We ran HSE06 on marcasite-type Bi2Pt and found that its calculated band gap is 0.00 eV. Measurements on Bi2Pt (phase not stated) find a band gap of 0 eV (a metal, no gap).
We ran HSE06 on Ga2Pt2Ca(1 0 0) surface (P4/nmm, no. 129) (4.1 Å slab) and found that its calculated band gap is 0.00 eV.
When Sn7Ti10(11-20) surface (P-31m, no. 162) (8.1 Å slab) is calculated with r2SCAN, the calculated band gap is 0.00 eV.
We ran HISS on Au6Zr2Sc(0 1 0) surface (C2/m, no. 12) (7.7 Å slab) and found that its calculated band gap is 0.00 eV.
We ran HSE06 on Ge3SeTe2(11-20) surface (P3m1, no. 156) (10.2 Å slab) and found that its calculated band gap is 1.06 eV.
When the (110) surface of MnFe4Al3 (P4/mmm) (7.9 Å film) is calculated with r2SCAN, the calculated band gap is 0.00 eV.
When ordered RbAl0.25In0.75BiH (P3m1, no. 156) is calculated with PBEsol0, the calculated band gap is 1.03 eV.
We ran HSE06 on CuFeZr3(1 0 0) surface (C2/m, no. 12) (15.7 Å slab) and found that its calculated band gap is 0.00 eV.
When a slab model of the (001) surface of InPd (slab thickness of about 10 Å) is calculated with r2SCAN, the calculated band gap is 0.00 eV.
We ran HSE06 on PbTe2 (Pnnm, no. 58) and found that its calculated band gap is 0.83 eV.
We ran r²SCAN-L on Sn5Se5S (C2/m) and found that its calculated band gap is 0.00 eV.
We ran HSE06 on a sheet of VMn3Te8 (R-3m) (2 layers) and found that its calculated band gap is 0.00 eV.